First-principles data

Crystal & Symmetry & Case & Method & ΔE_PBE vs. competing-phase mixture [meV per atom] \\
\hline
orthorhombic CrOBr & Pmmn, #59 & compare: mixture & PBE against the same mixture & 60 \\
trigonal LiBaHTe & P3m1, #156 & compare: mixture & PBE against the same mixture & 15 \\